Calculated properties

RPBE ΔSCF on r2SCAN+rVV10 geometries gives an N atom (bonded to H and 2 C, and to Rh of the surface) of intact adsorbed HNEtMe on bare Rh(111) surface (coverage 1.01 × 10¹⁴ cm⁻²) (remark: its lab check passed, but had no case like this) a N 1s core-level binding energy relative to E_F (calibrated against one experimental peak) of 399.74 eV.
r2SCAN+rVV10 on rev-vdW-DF2 geometries predicts that an ordered monolayer of the sulfonic acid C18H38O3S (R-SO3H → RSO3* + ½ H2, R = octadecyl) on clean aluminum (111) surface (remark: this kind of calculation missed its lab check) has a grafting density σ with minimum energy per molecule (σ = 3.63, 4.15 or 4.84) of 3.63 molecules/nm².
r2SCAN+rVV10 gives SiMe4 adsorbed on amorphous Al2O3 with 7.2 F per nm² (undissociated, 0.90 molecules/nm²) (remark: one small patch, and a learned potential made the glass; the surface is metastable, as it has a lower form) an energy cost of deforming the surface to its adsorbed geometry of 0.14 eV, an adsorbate preparation energy of 0.07 eV, an adsorbate-surface interaction energy E_int at the adsorbed geometry of -0.80 eV and a ΔE_c,nl on adsorption (nonlocal dispersion term) of -0.28 eV.
harmonic transition-state theory on optB88-vdW//rev-vdW-DF2 gives the reaction Ti(N(CH3)2)2Cl2* → Ti(N(CH3)2)2Cl* + Cl* on Al-terminated Al3Ti(110) precovered with 2.9 CH3CH(CH2)CH3 per nm² (lateral cell area: 1.4 nm²) (remark: the same calculation in rev-vdW-DF2 missed its lab check on clean surfaces' barriers; the layer rearranges into a higher form than its reference, and a lower one may exist; the barrier may be too high, as the path starts above the reactants' lowest state; the search may have missed a lower arrangement of the layer; may be too fast, as any rise to the separated fragments isn't counted) a 200 °C forward rate constant, log10(k/s⁻¹) of 7.6, a 300 °C forward rate constant, log10(k/s⁻¹) of 8.8 and a 400 °C forward rate constant, log10(k/s⁻¹) of 9.6.
r2SCAN with a full core hole predicts that an O atom (neighbours Ga at 1.83 Å (which has 4 O), Ga at 1.85 Å (4 O), Zn at 2.06 Å (4 O)) in reduced-density amorphous InGaZnO4 (ρ = 5.53 g cm⁻³) (defect-free, melt-quenched sample 8, broadened by 1 eV, energy scale aligned to the experimental peak of ZnO) (remark: such values missed their lab check; a learned potential made the glass) has an O K-edge onset energy (σ = 0.25 Mb) of 532.47 eV, a spectral centroid E_c of the oxygen K-edge absorption in the range 528 to 548 eV of 538.74 eV, an O K-edge XAS peak position (1st of 3 peaks) of 534.5 eV, an O K-edge XAS peak position (peak 2 of 3) of 537.7 eV and an energy of the 3rd of 3 peaks in the O K-edge XAS spectrum of 543.2 eV.
TASK gives near-interface H interstitial in Si4O5N2/Si(001) (1.3 Å into the Si from interface 1, bonded to 1 N at charge +1, bonded to 1 Si at charge -1) (remark: one site in one model; its depth differs with its charge; the same calculation in HSE06 missed its lab check) an energy of the +1/-1 charge transition level above the valence-band maximum of silicon of 0.68 eV.
HSE06 ΔSCF on r2SCAN geometries predicts that a pair made of P on a lattice site and S on a lattice site in diamond-cubic germanium (No. 227) (at the measured lattice, charge +1, atom: Ge with 1 S at 2.37 Å and 3 Ge at 2.42 to 2.47 Å, 2.4 Å from the defect) (remark: such values missed their lab check; one k-point can split like atoms by about 0.3 eV) has a Ge 2p core-electron binding energy shift (ΔCEBE) relative to the pristine lattice of 0.82 eV.
DD-PBE0 on HSE06 geometries predicts that a pair made of a F-on-O substitution and a Sr-on-Zr substitution in monoclinic zirconium(IV) oxide (No. 14) (charge 0, spin 1/2, on the O site with 3 Zr at a mean 2.09 Å, about C1 symmetry, nucleus: O with 2 Zr at 2.05 to 2.12 Å, 1 O at 2.09 Å and 1 Sr at 2.38 Å, with the most spin) (remark: this charge is never the stable one) has a ¹⁷O isotropic hyperfine coupling constant of -51.1 MHz, a ¹⁷O anisotropic hfi parameter (A∥ − a)/2 of -88.7 MHz, an oxygen-17 quadrupole coupling constant (QCC) of -8.92 MHz and a Voronoi spin population of the atom of 0.548 electrons.
rev-vdW-DF2 gives the decomposition CHCHCHCC* → CHCHCH* + C2* on CuAl(001) in its η2 phase (Al/Cu-terminated, axes b < c < a) (remark: the surface itself rearranges) a breaking C–C bond length in the transition state of 2.28 angstrom, a magnitude of the TS imaginary frequency with the slab atoms held fixed of 320 cm-1, a Bader charge on the adsorbate in the transition state (net) of -3.55 e and a zero-point energy contribution to the forward activation barrier of -0.06 eV.
DD-RSH-CAM + a hydrogenic model with r2SCAN's band mass gives the Ag interstitial in monoclinic diarsenic tritelluride (remark: a lower state may be missing; spin-orbit coupling matters here, and is left out; less sure for a partly filled d or f shell; this method missed its lab check) an E(0/+) - E_VBM of 0.61 eV and an E_CBM - E(0/+) of 0.00 eV.
DFT-HSE06 predicts that In_Al near the a-Al2O3/bixbyite In2O3(001) interface (1.7 Å into the amorphous Al2O3 from interface 1, at a site bonded to 4 O, Fermi level at the VBM of bixbyite In2O3, against tetragonal In and fcc Al) (remark: one site in one model; not converged with the cell's size; a hybrid's energy for a metal is a doubtful reference; not checked against measurements) has a defect formation energy in charge state 0 of 3.62 eV.
DFT-r2SCAN predicts that a pair made of a Si-on-As substitution and the H interstitial in cubic boron monoarsenide (charge 0, Cs symmetry, local vibrational mode: the 8th highest of 9, in a phonon gap) has a proportion of the vibrational mode's kinetic energy localised on the silicon of the defect of 0.49, a kinetic energy distribution (KED) fraction for one arsenic atom in the vicinity of the defect of 0.06, a kinetic energy fraction of the mode localized on a B neighbor at 2.00 Å from the defect Si of 0.06, a kinetic energy fraction of the mode localized on a B neighbor at 1.98 Å from the defect Si of 0.03 and an angle of the mode eigenvector to a ⟨100⟩ axis at the defect's silicon atom of 21 °.